Calculated properties

formula & symmetry & system & experiment & theory & remark & result \\
\hline
Hf$_{2}$VS$_{5}$Te & P3m1 & - & - & r²SCAN+rVV10 & - & D$_{calc}$ 5.862 g cm⁻³; average nearest-neighbour interatomic distance 2.527 Å; unit-cell edge length a 3.585 Å; c-axis lattice parameter 17.71 Å; average V-site bond length (6 nearest neighbors) 2.437 Å \\
MgAt$_{2}$ & I-42d & - & - & HISS & - & Debye temperature Θ$_{D}$ from the average sound velocity 71.67 K \\
Nb$_{2}$VC & P6$_{3}$/mmc & - & - & SevenNet-l3i5 (machine-learned potential) & without LO-TO splitting & highest phonon wavenumber at q = 0 (without LO–TO splitting) 604 cm⁻¹ \\
Heusler TiFe2Sn & Fm-3m & - & - & SG4 & - & DOS within ~0.2 eV of E$_{F}$ 0.251 states/eV per atom; mean Fermi velocity ⟨v$_{F}$⟩ 1.498 10⁵ m/s; G$_{H}$ 119.3 GPa; Young's modulus E in the Hill approximation 300.1 GPa; stiffness matrix element C11 362.1 GPa; stiffness matrix element C12 127.8 GPa \\
Ni2CuSn4 & R-3m & +2% biaxial strain in the (0001) plane, other dimensions held & - & DFT (r2SCAN) & - & average nearest-neighbour interatomic distance 2.601 Å; shortest center-to-vertex distance in the Cu coordination polyhedron 2.504 Å; longest center-to-vertex distance in the Cu coordination polyhedron 2.798 Å \\
Hf8Pt & I4/mmm & - & - & PET-MAD-S 1.6 (machine-learned potential) & without LO-TO splitting & highest phonon wavenumber at q = 0 (without LO–TO splitting) 145 cm⁻¹ \\
RbMg4Sb3 & P4/mmm & -0.5% uniaxial strain along [001] & - & mTASK & - & m$_{e}$* 0.41 m0 \\
TaVPt$_{2}$ & P4/mmm & - & - & DFT (PBEsol) & - & volume per atom 14.8 Å³/atom \\
ordered In$_{0.25}$Ga$_{0.75}$As$_{0.25}$P$_{0.75}$ & Amm2 & - & - & DFT (PBEsol) & - & bulk modulus K 75 GPa \\
Fe$_{2}$Ni$_{2}$OsIr$_{7}$ & Cmm2 & - & - & PET-OMat-S (machine-learned potential) & - & formation energy 0.01 eV atom⁻¹ \\
TiNbMoAl2 & P-1 & +2% uniaxial strain along [001], other dimensions held & - & DFT (r2SCAN) & - & DOS within ~0.2 eV of E$_{F}$ 0.721 states/eV per atom; E(ε) − E(0) 4.499 meV per atom; stress along the uniaxial loading direction (positive for tension) 4.671 GPa \\
NiPtAgCuTi$_{4}$ & Pmm2 & - & - & DFT (r2SCAN) & - & formation energy -0.24 eV atom⁻¹ \\
LiTiHf2O6 & I4/m & - & - & DFT (PBEsol) & - & DOS within ~0.2 eV of E$_{F}$ 0.399 states/eV per atom \\
Mo$_{3}$Co$_{3}$Pt$_{2}$ & Pmm2 & - & - & hybrid DFT (HSE06) & - & DOS within ~0.2 eV of E$_{F}$ 0.538 states/eV per atom; spin polarization P close to the Fermi level -14.31 %; maximum spin magnetic moment on a single atom 2.267 μB \\
CrPt$_{9}$Ag$_{2}$ & P4/mmm & spins antiparallel between neighbouring (110) planes & - & DFT (r2SCAN) & - & theoretical bandgap 0.00 eV \\
WMoRu$_{5}$Ir & Amm2 & - & - & hybrid DFT (HSE06) & - & DOS within ~0.4 eV of E$_{F}$ 0.631 states/eV per atom \\
CoPt$_{2}$Ni$_{9}$ & P-3m1 & - & - & DFT (r2SCAN) & - & DOS within ~0.4 eV of E$_{F}$ 0.907 states/eV per atom; spin polarization P close to the Fermi level -66.27 %; maximum spin magnetic moment on a single atom 2.008 μB \\
aluminum nitride (AlN) & R3m & - & AlN (P63mc): refractive index 2.1 (infrared) & HSE06+BSE & - & n$_{BSE}$(589 nm) 2.112 \\
Sb2AuTe4 & P3m1 & - & - & hybrid DFT (HSE06) & doubtful: it includes the strain energy of another functional's geometry & formation energy 0.09 eV atom⁻¹ \\
ordered CeSeBr$_{0.5}$Cl$_{0.5}$ & P-4m2 & +1% [001] uniaxial strain & - & OFR2 & - & spin polarization P close to the Fermi level 99.79 %; maximum spin magnetic moment on a single atom 0.936 μB; E(ε) − E(0) 0.671 meV per atom; stress along the uniaxial loading direction (positive for tension) 1.133 GPa \\
Ba$_{2}$CaCu$_{2}$Tl$_{2}$O$_{8}$ & I4/mmm & at 4 GPa & - & DFT (r2SCAN) & - & theoretical bandgap 0.00 eV \\
Ba$_{2}$LaCoO$_{6}$ & Fm-3m & - & - & DFT (r2SCAN) & - & DOS within ~0.2 eV of E$_{F}$ 0.536 states/eV per atom; spin polarization P close to the Fermi level -99.99 %; maximum spin magnetic moment on a single atom 1.482 μB \\
K$_{2}$PdNiH$_{6}$ & P-3m1 & - & - & PBEsol+DMFT & - & theoretical bandgap 0.00 eV \\
SrAuO$_{2}$ & Cmmm & - & - & vdW-DF-cx & doubtful: it includes the strain energy of another functional's geometry & formation energy -1.66 eV atom⁻¹ \\
TaNbPdS6 & Cm & - & - & MS-B86bl & - & DOS within ~0.2 eV of E$_{F}$ 0.129 states/eV per atom \\
ordered Sc$_{2}$Se$_{0.5}$S$_{0.5}$Te$_{2}$ & Pm & - & - & sX-LDA & - & theoretical smallest valence-to-conduction band gap at the same k-point 1.247 eV \\
C$_{14}$H$_{6}$Mn$_{2}$O$_{6}$ & P-1 & - & - & HSE06+D3 & doubtful & directional harmonic mean hole mass ⟨1/m$_{h}$*⟩⁻¹ 7.552 m0 \\
C$_{14}$H$_{4}$S$_{12}$ & P-1 & +3% [010] uniaxial strain & - & r²SCAN+D4 & doubtful: the cells may differ in a second way, such as a distortion that only some of them made, so their differences needn't come from the stated change & theoretical bandgap 1.30 eV \\
MnRh$_{2}$WO$_{8}$ & Cmmm & biaxially strained by -1.2% in the (100) plane & - & DFT (r2SCAN) & - & longest center-to-vertex distance in the W coordination polyhedron 1.925 Å; ε$_{zz}$ (z normal to the (100) plane) 0.532 % \\
CHN & I4mm & at 4 GPa & - & HISS & - & theoretical smallest valence-to-conduction band gap at the same k-point 8.440 eV \\
Zr$_{2}$Al$_{3}$Ni & R-3m & - & - & hybrid DFT (HSE06) & - & theoretical bandgap 0.00 eV \\
ZnCu$_{2}$SiTe$_{3}$S & Pc & - & - & DFT (PBEsol) & - & m$_{e}$* 0.11 m0 \\